DFT results

We ran PBEsol on r²SCAN+rVV10 geometries on a freestanding (010)-oriented HfO2 thin film 6 cation layers thick, cut from the ferroelectric orthorhombic Pca2_1 phase (polar axis c, 2×1 cell, bare, doped with 1 La for Hf and 1 interstitial H per 53 Å² cell, dopants in the middle layers) (remark: not checked against measurements; its sign can depend on which middle layer the dopants took) and found that its change in vacuum level difference upon doping (initially higher-E_vac face minus initially lower-E_vac face) is -0.66 eV.